Calculated properties

1. thallium bismuth cobalt chloride TlBiCoCl6 in P312: HSE06 calculated lowest direct bandgap 3.88 eV, calculated fundamental gap including spin–orbit effects 3.46 eV